DFT-r2SCAN gives a Zn atom (bonded to 4 O; 4.00 Å from the defect) at interstitial H (charge -1; as a hydroxyl; nearest metals Zn at 2.5 Å, Zn at 2.5 Å, Zn at 3.2 Å, Ga at 3.6 Å and In at 3.6 Å) in amorphous InGaZnO4 of low density (4.75 g/cm³) (remark: not checked against measurements; a learned potential made the glass; metals trap two of the electrons, and in HSE06 such forms are almost never as stable as charge +1; without the cell's charged background, about 0.2 eV higher per unit of positive charge; with the core hole its sign may differ) an initial-state contribution to the Zn 1s binding energy shift from the average over Zn atoms in the defect-free film of 0.01 eV and a Zn 1s binding energy shift in the initial-state approximation, relative to the same atom without the defect of -0.03 eV.